First-principles data

[r²SCAN] Ta12Ni11B10(10-12) [No. 187], without spin polarization: surface formation energy = 2.6 J/m2
[r²SCAN] Mg7Zn8In5N5S15(010) [No. 26]: surface formation energy = 0.6 J/m2
[r²SCAN] CsCl-type MgPd [Pm-3m], (221) surface: surface formation energy = 1.4 J/m2
[r²SCAN] NiTi2Te4(11-2) [No. 12]: surface formation energy = 0.3 J/m2
[r²SCAN] V5B6(112) [No. 51]: surface formation energy = 3.3 J/m2
[r²SCAN] ZrCo2Si2(104) [No. 139], without spin polarization: surface formation energy = 2.3 J/m2
[r²SCAN] Tl2Ge2O7(111) [No. 227] (remark: may be polar): surface formation energy = 1.2 J/m2
[r²SCAN] cementite-type Pd3P(031): surface formation energy = 1.3 J/m2
[r²SCAN] YNiAl(21-30) [No. 189], without spin polarization: surface formation energy = 1.5 J/m2
[r²SCAN] Ir4Be3Si(112) [No. 139]: surface formation energy = 2.8 J/m2
[r²SCAN] LuRu2Ga(311) [No. 225]: surface formation energy = 1.6 J/m2
[r²SCAN] In4GaN5(010) [No. 36]: surface formation energy = 1.5 J/m2
[r²SCAN] TaNiB(20-21) [No. 189], without spin polarization: surface formation energy = 3.1 J/m2
[r²SCAN] ZrNi2Be3(221) [No. 65], without spin polarization: surface formation energy = 2.5 J/m2
[r²SCAN] Hf6NiAlSb [P-6], (10-10) surface, no spin: surface formation energy = 1.9 J/m2
[r²SCAN] NbW9(10-1) [No. 2]: surface formation energy = 3.4 J/m2